Task: estimate the LAK result for Cd3Y in Fm-3m (r2SCAN-optimized geometry).
Answer: ⟨vF⟩ 9.15 ×10⁵ m/s

Task: estimate the HSE06 on r2SCAN geometries result for an O atom (bonded to 2 In and 2 Zn; 2.79 Å from the defect) at interstitial H (charge -1; as H on metal; nearest metals Zn at 1.9 Å, In at 2.0 Å, In at 2.2 Å, Zn at 3.2 Å and Ga at 3.3 Å) in amorphous In-Ga-Zn oxide (In:Ga:Zn = 5:1:6) (remark: such values missed their lab check; a learned potential made the glass; usually not the lowest form at this charge).
Answer: ¹⁷O quadrupolar coupling constant C_Q 2.56 MHz

Q: What does harmonic transition-state theory on r2SCAN+rVV10//rev-vdW-DF2 give for CH2C(O)O* → CHC(O)O* + H* on Rh(111) (remark: the same calculation in rev-vdW-DF2 missed its lab check on barriers; the slab's lower magnetic state isn't used)?
A: The lg(k_fwd/s⁻¹) at 200 °C is 5.1, the lg(k_fwd/s⁻¹) at 300 °C is 6.6, the lg(k_fwd/s⁻¹) at 400 °C is 7.7 and the base-10 logarithm of the per-site reverse rate constant in s⁻¹ at 300 °C and unit coverages is 7.8.

Q: What does r2SCAN ΔSCF on r2SCAN+rVV10 geometries give for an O atom (in C5H13OSi; bonded to C and Si; accepting 2 H bonds from O) of the adsorbed product of the step O-SiMe2(NMe2)* + iPrOH → O-SiMe2(OiPr)* + HNMe2 (earlier: SiMe2(NMe2)2 binds at O-H and loses NMe2 as HNMe2) on α-cristobalite SiO2(101) with 4.9 single silanols per nm² (coverage 0.61 per nm²) (remark: its lab check passed, but had no case like this; the product may have lower forms)?
A: The O 1s core ionization energy (relative to the vacuum level of the surface with no adsorbate, calibrated using one experimental peak) is 538.10 eV, the O 1s BE shift from the substrate signal is 0.12 eV, the ΔBE_initial(O 1s) vs. substrate peak is 0.46 eV and the screening component of the substrate-referenced oxygen 1s binding-energy shift is -0.34 eV.

Q: What does ωB97M(2)//PBE0-D3(BJ) give for the gas-phase reaction AsH2(OSiMe3) → AsH2 + OSiMe3 (remark: not checked against measurements)?
A: The bond strength as the dissociation enthalpy at T = 298 K is 341.5 kJ/mol.

Q: What does PBEsol on rescaled r2SCAN geometries give for H at a vacancy trap on the Ti sublattice of Ti2N in P42/mnm (H adjacent to 3 Ti and 1 N) (remark: not checked against measurements)?
A: The interstitial H–vacancy binding energy without zero-point correction (positive = attractive) is 0.32 eV and the zero-point-corrected vacancy binding energy E_bind of interstitial H (ZPE from r2SCAN, positive when binding is favorable) is 0.34 eV.

Q: What does r²SCAN give for a Ru_N center in AlTiN2 in I41/amd (chemically ordered alloy) (remark: not checked against measurements)?
A: The defect formation energy of dissolved Ru, chemical potentials set by bulk Ru and N2 is 9.25 eV.

Q: What does HISS give for an O vacancy holding two H in amorphous In-Zn oxide (In:Zn = 1:3) (mean over sites) (remark: a learned potential made the glass; not checked against measurements)?
A: The lowest barrier for a single H hop between metal atoms, charge state 0 is 0.60 eV.

Q: What does HSE06 (partly with r2SCAN force constants) + T-matrix and Boltzmann transport give for Gd on Al's site in alpha-Al2O3 in R-3c (neutral, 1e20 defects/cm³, averaged over directions) (remark: the same calculation in r2SCAN missed its lab check; may not be converged in the phonon mesh)?
A: The drop in κ_lat at T = 300 K is 35 % and the Δ(1/κ) at 300 K is 14 m K/kW.

Q: What does rev-vdW-DF2 give for BHN(C(CH3)(NCH3))(CH3) adsorbed on Ru(10-15) (remark: a bond is so stretched that an adsorbate may be little more than its pieces)?
A: The d_min(B–Ru), adsorbate B to surface Ru is 2.21 angstrom, the d_min(H–Ru), adsorbate H to surface Ru is 1.81 angstrom, the d_min(N–Ru), adsorbate N to surface Ru is 2.06 angstrom, the B–N bond distance in the adsorbate is 1.51 angstrom, the maximum N-C bond length within the adsorbate is 1.47 angstrom and the d(C–C) in the adsorbate is 1.50 angstrom.

Q: What does LDA give for the tetragonal polymorph of HfO2 (P42/nmc) with cerium replacing 12.5% of the host cations (lattice-matched to the polar phase's (001) plane under +2% biaxial strain, own minimum-energy orientation, cation disorder from a single Hf28Ce4O64 SQS) (remark: not checked against measurements; the tetragonal cell is distorted, and is tetragonal only on average)?
A: The smallest pseudocubic lattice constant is 5.102 angstrom, the intermediate pseudocubic lattice parameter is 5.133 angstrom and the longest pseudocubic lattice constant is 5.322 angstrom.

Q: What does HSE06 ΔSCF on r2SCAN+rVV10 geometries give for an O atom (in C8H11O2Si; bonded to C and Si, and to Hf of the surface; one of 2 alike) of the adsorbed product of the step O-H* + SiPh(OMe)3 → O-SiPh(OMe)2* + MeOH on (-111)-oriented monoclinic HfO2 after surface hydroxylation (2.3 × 10¹⁴ terminal and 2.3 × 10¹⁴ bridging OH groups/cm²) (coverage 0.76 × 10¹⁴ cm⁻²) (remark: its lab check passed, but had no case like this; the product may have lower forms)?
A: The O 1s core ionization energy (relative to the vacuum level of the surface with no adsorbate, calibrated using one experimental peak) is 537.09 eV and the O 1s BE shift from the substrate signal is 1.89 eV.

Task: estimate the r2SCAN+rVV10 result for wurtzite AlN with Er on 50% of the cation sites (stress-free, one quasi-random Al24Er24N48 cell, lowest unconstrained path found for polarization reversal in 48 formula units) (remark: not checked against measurements).
Answer: energy barrier to polarisation reversal, ΔEb 41.5 meV per formula unit

Task: estimate the r²SCAN result for an In atom (bonded to 7 O; to 6 O without the defect; 3.84 Å from the defect) at an O vacancy holding one H (charge +1; as H on metal; the missing O was bonded to 3 In; nearest metals In at 2.1 Å, In at 2.2 Å, In at 2.3 Å, In at 3.5 Å and In at 3.8 Å) in amorphous In-Ga-Zn oxide (In:Ga:Zn = 10:1:1) (remark: not checked against measurements; a learned potential made the glass; without the cell's charged background, about 0.2 eV higher per unit of positive charge; with the core hole its sign may differ).
Answer: In 1s binding energy shift without final-state effects, relative to the In average in the defect-free film -0.06 eV and initial-state contribution to the In 1s binding energy shift, referenced to the same atom with no defect present 0.12 eV

Q: What does r²SCAN give for a Zn atom (bonded to 4 O; 2.52 Å from the defect) at an O vacancy holding one H (charge -1; as H on metal; the missing O was bonded to 3 In; nearest metals In at 1.9 Å, In at 2.0 Å, In at 2.2 Å, Zn at 3.0 Å and In at 3.1 Å) in a-InGaZnO4 (remark: not checked against measurements; a learned potential made the glass; it may ionize in a larger cell; metals trap two of the electrons, and in HSE06 such forms are almost never as stable as charge +1; without the cell's charged background, about 0.2 eV higher per unit of positive charge; with the core hole its sign may differ)?
A: The Zn 1s binding energy shift without final-state effects, relative to the Zn average in the defect-free film is 0.21 eV and the initial-state contribution to the Zn 1s binding energy shift, referenced to the same atom with no defect present is 0.13 eV.

Q: What does ωB97M-V/SMD//B3LYP-D4 with no outer waters give for the aqueous conversion of [SrCl(H2O)7]⁺ (square antiprismatic, singlet) to [SrCl(H2O)5]⁺ (octahedral, singlet) (atom balance closed with H2O(liq)) (remark: not checked against measurements)?
A: The ΔG° at 25 °C is 5.9 kJ/mol.

Task: estimate the LDA result for wurtzite GaN alloyed with Er at 41.7% of the cation sites (stress-free, Ga28Er20N48 SQS supercell, one configuration) (remark: not checked against measurements).
Answer: κ⊥ (static, perpendicular to c, fixed strain) 11.55 and static dielectric constant parallel to c at constant strain, ε∥^S 14.37

Task: estimate the LDA result for wurtzite GaN alloyed with Gd at 8.33% of the cation sites (stress-free, Ga44Gd4N48 SQS supercell, one configuration) (remark: not checked against measurements).
Answer: κ⊥ (static, perpendicular to c, fixed strain) 10.41 and static dielectric constant parallel to c at constant strain, ε∥^S 11.83

As measured, Al (Fm-3m) has a mean surface energy of 0.98 J/m².
Q: What does RPBE on rescaled PBEsol geometries give for Al(354) in Fm-3m (stepped surface with (111) terraces, unreconstructed) (remark: not checked against measurements)?
A: The E_surf is 0.85 J/m2.

Q: What does LAK on r2SCAN geometries give for an O atom (bonded to 3 Ga; 2.65 Å from the defect) at an O vacancy holding one H (charge -1; as H on metal; the missing O was bonded to 3 Ga; nearest metals Ga at 1.3 Å, Ga at 1.8 Å, Ga at 2.5 Å, Ga at 3.0 Å and Ga at 3.1 Å) in a-Ga2O3 (remark: such values missed their lab check; a learned potential made the glass; metals trap two of the electrons, and in HSE06 such forms are almost never as stable as charge +1)?
A: The ¹⁷O quadrupolar coupling constant C_Q is 4.68 MHz.

Q: What does a collision-limit estimate on PBE0-D3(BJ) give for the gas-phase reaction [Cd(OtBu)2]2 → 2 Cd(OtBu)2 (remark: not checked against measurements)?
A: The maximum possible log10 k∞ at 200 °C, k∞ in s⁻¹ is 3.0, the maximum possible log10 k∞ at 300 °C, k∞ in s⁻¹ is 6.1 and the maximum possible log10 k∞ at 400 °C, k∞ in s⁻¹ is 8.3.

Q: What does ωB97M-V//ωB97X-D3(BJ) give for the gas-phase dissociative electron attachment e⁻ + SeMe(SiH3) → SeMe + SiH3⁻ (remark: not checked against measurements)?
A: The reaction threshold energy from thermochemistry at 0 K is 1.66 eV.

Task: estimate the r2SCAN on r2SCAN+rVV10 geometries result for a C atom (bonded to 3 H and C; one of 3 alike) of intact adsorbed (2,4-dimethylpentadienyl)(ethylcyclopentadienyl)ruthenium on bare RuAl(110) (coverage 1.00 per nm²) (remark: partly dissociated, with a bond stretched by over 18%).
Answer: ground-state Bader charge of C 0.07 e, final-state Bader charge of C, including the core-hole charge -1.08 e, ΔN_Bader of the adsorbate (core-hole state minus ground state, overestimates charge transfer) 0.79 and range of initial-state C 1s core-level shifts among like atoms (max − min) 0.27 eV

Q: What does rev-vdW-DF2 give for freestanding monolayer h-BN with Re substituted at the B site (remark: depends on the cell's size; not checked against measurements)?
A: The formation energy when neutral (from hcp Re and α-B) is 8.90 eV.